[LAK on r2SCAN geometries] amorphous InGaZnO4 with a low mass density of 4.75 g cm⁻³, O atom (neighbours Ga at 1.82 Å (which has 4 O), Zn at 1.94 Å (4 O), In at 2.16 Å (3 O); 3.03 Å from the defect) at an O vacancy (charge +1; the missing O was bonded to 2 In and 1 Zn; nearest metals In at 2.1 Å, Zn at 2.4 Å, Zn at 2.8 Å, Zn at 3.7 Å and Ga at 4.0 Å) (remark: a learned potential made the glass; this form is never the stable one in HSE06): atomic s spin population ρs in the PAW sphere = 0.010 electrons, np↑ − np↓ within the atomic PAW sphere = 0.068 electrons
[LAK on r2SCAN geometries] amorphous indium gallium zinc oxide with an atomic ratio of In:Ga:Zn = 1:4:1, H atom (neighbours Ga at 1.57 Å (which has 3 O); nearest O at 2.39 and 2.70 Å) at an O vacancy holding one H (charge 0; as H on metal; the missing O was bonded to 3 Ga; nearest metals Ga at 1.8 Å, Ga at 2.1 Å, Ga at 2.3 Å, Zn at 2.8 Å and Ga at 3.1 Å) (remark: a learned potential made the glass; this form is never the stable one in HSE06): atomic s spin population ρs in the PAW sphere = 0.001 electrons
[LAK on r2SCAN geometries] In-Ga-O in the amorphous phase (In:Ga at. ratio 1:2), Ga atom (neighbours O at 1.82, 1.89 and 1.89 Å; H at 1.58 Å; nearest metal In at 2.87 Å; 1.58 Å from the defect) at an O vacancy holding one H (charge 0; as H on metal; the missing O was bonded to 1 In and 2 Ga; nearest metals Ga at 1.8 Å, Ga at 1.9 Å, In at 2.5 Å, In at 3.3 Å and Ga at 3.4 Å) (remark: a learned potential made the glass; this form is never the stable one in HSE06): atomic s spin population ρs in the PAW sphere = 0.035 electrons, np↑ − np↓ within the atomic PAW sphere = 0.037 electrons, d component of the site-projected spin magnetisation (PAW sphere) = 0.002 electrons
[r2SCAN] Ga-Zn-O in the amorphous phase (Ga:Zn at. ratio 5:1), Zn atom (neighbours O at 1.90, 1.96, 1.98 and 2.06 Å; nearest metal Zn at 3.00 Å; 2.45 Å from the defect) at an O vacancy with two H 3.8 and 4.0 Å away (charge +1; as unbonded H and H on metal; the missing O was bonded to 3 Ga; the metals nearest to the vacant site are Ga at 1.7 Å, Ga at 2.1 Å, Ga at 2.5 Å, Ga at 3.0 Å and Ga at 3.4 Å) (remark: a learned potential made the glass; this form is never the stable one in HSE06): atomic s spin population ρs in the PAW sphere = -0.004 electrons, np↑ − np↓ within the atomic PAW sphere = -0.003 electrons, d component of the site-projected spin magnetisation (PAW sphere) = 0.005 electrons
[LAK on r2SCAN geometries] amorphous indium gallium zinc oxide with an atomic ratio of In:Ga:Zn = 3:2:1, O atom (neighbours Ga at 1.85 Å (which has 4 O), Ga at 1.90 Å (3 O), Zn at 1.91 Å (3 O); 2.63 Å from the defect) at an O vacancy with one H 3.4 Å away (charge 0; as H on metal; the missing O was bonded to 1 Ga and 3 Zn; the metals nearest to the vacant site are Zn at 1.7 Å, Ga at 1.8 Å, Zn at 2.0 Å, In at 3.2 Å and Ga at 3.5 Å) (remark: a learned potential made the glass; this form is never the stable one in HSE06): atomic s spin population ρs in the PAW sphere = 0.005 electrons, np↑ − np↓ within the atomic PAW sphere = 0.061 electrons
[r2SCAN] In-Ga-O in the amorphous phase (In:Ga at. ratio 1:1), Ga atom (neighbours O at 1.87, 1.88, 1.88, 1.93 and 2.11 Å; nearest metal Ga at 3.12 Å; 5.09 Å from the defect) at an O vacancy with one H 3.4 Å away (charge 0; as H on metal; the missing O was bonded to 3 In and 1 Ga; the metals nearest to the vacant site are In at 1.6 Å, Ga at 2.2 Å, In at 2.3 Å, In at 3.3 Å and Ga at 3.6 Å) (remark: a learned potential made the glass; this form is never the stable one in HSE06): atomic s spin population ρs in the PAW sphere = 0.001 electrons, np↑ − np↓ within the atomic PAW sphere = 0.002 electrons, d component of the site-projected spin magnetisation (PAW sphere) = 0.001 electrons
[LAK on r2SCAN geometries] amorphous indium gallium zinc oxide with an atomic ratio of In:Ga:Zn = 1:2:1, H atom (neighbours Ga at 1.65 Å (which has 3 O), Zn at 1.76 Å (3 O); nearest O at 2.59 and 2.68 Å) at an O vacancy holding one H (charge 0; as H on metal; the missing O was bonded to 2 Ga and 1 Zn; nearest metals Zn at 1.7 Å, Ga at 1.9 Å, Ga at 1.9 Å, Ga at 3.1 Å and Zn at 3.3 Å) (remark: a learned potential made the glass; it may ionize in a larger cell; this form is never the stable one in HSE06): atomic s spin population ρs in the PAW sphere = 0.032 electrons
[LAK on r2SCAN geometries] amorphous In-Ga-Zn oxide (In:Ga:Zn = 1:3:6), H atom (neighbours Zn at 1.56 Å (which has 3 O), Zn at 1.75 Å (2 O); nearest O at 2.81 and 2.85 Å) at an O vacancy holding one H (charge 0; as H on metal; the missing O was bonded to 1 Ga and 3 Zn; nearest metals Zn at 1.5 Å, Zn at 1.9 Å, Zn at 2.3 Å, Ga at 2.5 Å and In at 3.6 Å) (remark: a learned potential made the glass; it may ionize in a larger cell; this form is never the stable one in HSE06): atomic s spin population ρs in the PAW sphere = 0.014 electrons
[HSE06 on r2SCAN geometries] Ga2O3 (amorphous), H atom (neighbours Ga at 1.67 Å (which has 3 O), Ga at 1.97 Å (4 O); nearest O at 2.50 and 2.51 Å) at an O vacancy holding one H (charge 0; as H on metal; the missing O was bonded to 3 Ga; nearest metals Ga at 1.5 Å, Ga at 1.7 Å, Ga at 2.7 Å, Ga at 2.8 Å and Ga at 3.4 Å) (remark: a learned potential made the glass; this form is never the stable one in HSE06): atomic s spin population ρs in the PAW sphere = 0.039 electrons
[HSE06 on r2SCAN geometries] amorphous In-Ga oxide (In:Ga = 1:5), Ga atom (neighbours O at 1.81, 1.88 and 1.93 Å; nearest metal Ga at 2.79 Å; 1.62 Å from the defect) with the most spin in its sphere at an O vacancy with one H 3.0 Å away (charge 0; as H on metal; the missing O was bonded to 3 Ga; the metals nearest to the vacant site are Ga at 1.6 Å, Ga at 1.8 Å, Ga at 2.2 Å, Ga at 3.5 Å and Ga at 3.5 Å) (remark: a learned potential made the glass; this form is never the stable one in HSE06): atomic s spin population ρs in the PAW sphere = 0.108 electrons, np↑ − np↓ within the atomic PAW sphere = 0.108 electrons, d component of the site-projected spin magnetisation (PAW sphere) = 0.014 electrons
[HSE06 on r2SCAN geometries] Ga-Zn-O in the amorphous phase (Ga:Zn at. ratio 1:2), O atom (neighbours Ga at 1.89 Å (which has 3 O), Zn at 1.99 Å (4 O), Zn at 2.03 Å (5 O), Zn at 2.22 Å (4 O); 3.15 Å from the defect) at an O vacancy (charge +1; the missing O was bonded to 2 Ga and 1 Zn; nearest metals Zn at 1.4 Å, Ga at 2.1 Å, Ga at 2.5 Å, Ga at 2.7 Å and Ga at 3.3 Å) (remark: a learned potential made the glass; this form is never the stable one in HSE06): atomic s spin population ρs in the PAW sphere = 0.006 electrons, np↑ − np↓ within the atomic PAW sphere = 0.073 electrons
[LAK on r2SCAN geometries] amorphous In-Ga-Zn oxide (In:Ga:Zn = 1:1:2), O atom (neighbours Ga at 1.86 Å (which has 3 O), Zn at 1.96 Å (4 O), Zn at 2.09 Å (5 O), Zn at 2.10 Å (4 O); 3.26 Å from the defect) at an O vacancy with one H 3.4 Å away (charge 0; as H on metal; the missing O was bonded to 2 Ga and 1 Zn; the metals nearest to the vacant site are Ga at 1.3 Å, Ga at 2.0 Å, Zn at 2.6 Å, Zn at 3.1 Å and Zn at 3.4 Å) (remark: a learned potential made the glass; this form is never the stable one in HSE06): atomic s spin population ρs in the PAW sphere = 0.003 electrons, np↑ − np↓ within the atomic PAW sphere = 0.061 electrons
[r2SCAN] amorphous indium gallium zinc oxide with an atomic ratio of In:Ga:Zn = 4:2:3, O atom (neighbours Ga at 1.93 Å (which has 5 O), Zn at 1.94 Å (4 O), Ga at 2.03 Å (5 O), In at 2.29 Å (4 O); 3.26 Å from the defect) at an O vacancy holding one H (charge 0; as H on metal; the missing O was bonded to 3 In; nearest metals In at 2.1 Å, In at 2.2 Å, In at 2.3 Å, Ga at 3.0 Å and Zn at 3.4 Å) (remark: a learned potential made the glass; it may ionize in a larger cell; this form is never the stable one in HSE06): atomic s spin population ρs in the PAW sphere = 0.014 electrons, np↑ − np↓ within the atomic PAW sphere = 0.056 electrons
[LAK on r2SCAN geometries] amorphous indium gallium zinc oxide with an atomic ratio of In:Ga:Zn = 2:1:3, Zn atom (neighbours O at 1.98, 1.98 and 2.00 Å; H at 1.62 Å; nearest metal Zn at 2.71 Å; 1.62 Å from the defect) at an O vacancy with one H 2.9 Å away (charge 0; as H on metal; the missing O was bonded to 3 In; the metals nearest to the vacant site are In at 2.1 Å, In at 2.5 Å, In at 2.6 Å, Ga at 2.7 Å and Ga at 3.1 Å) (remark: a learned potential made the glass; the structure isn't a minimum in HSE06; it may ionize in a larger cell; this form is never the stable one in HSE06): atomic s spin population ρs in the PAW sphere = 0.002 electrons, np↑ − np↓ within the atomic PAW sphere = 0.005 electrons, d component of the site-projected spin magnetisation (PAW sphere) = 0.001 electrons
[r2SCAN] amorphous indium gallium zinc oxide with an atomic ratio of In:Ga:Zn = 4:1:1, In atom (neighbours O at 2.05, 2.09 and 2.14 Å; nearest metal Zn at 3.14 Å; 1.86 Å from the defect) with the most spin in its sphere at an O vacancy with one H 4.2 Å away (charge 0; as H on metal; the missing O was bonded to 1 In and 2 Ga; the metals nearest to the vacant site are In at 1.9 Å, Zn at 2.0 Å, In at 2.4 Å, In at 2.5 Å and Ga at 3.4 Å) (remark: a learned potential made the glass; the structure isn't a minimum in HSE06; this form is never the stable one in HSE06): atomic s spin population ρs in the PAW sphere = 0.113 electrons, np↑ − np↓ within the atomic PAW sphere = 0.093 electrons, d component of the site-projected spin magnetisation (PAW sphere) = -0.001 electrons
[r2SCAN] Ga-Zn-O in the amorphous phase (Ga:Zn at. ratio 1:5), O atom (neighbours Ga at 1.89 Å (which has 3 O), Zn at 1.94 Å (4 O), Zn at 2.08 Å (4 O), Zn at 2.18 Å (4 O); 3.07 Å from the defect) at an O vacancy holding one H (charge 0; as H on metal; the missing O was bonded to 2 Ga and 1 Zn; nearest metals Ga at 1.8 Å, Ga at 1.8 Å, Zn at 1.9 Å, Zn at 3.3 Å and Zn at 3.4 Å) (remark: a learned potential made the glass; it may ionize in a larger cell; this form is never the stable one in HSE06): atomic s spin population ρs in the PAW sphere = 0.007 electrons, np↑ − np↓ within the atomic PAW sphere = 0.051 electrons